crystal, symmetry, method, E_f [eV per atom]
ZnSb3O8, Immm, r²SCAN, -1.50
MnP-type WP, Pnma, r²SCAN, -0.39
CoMnSe2, I-42d, HSEsol, -0.83
ThSnNSeI, P4/nmm, HSE, -1.31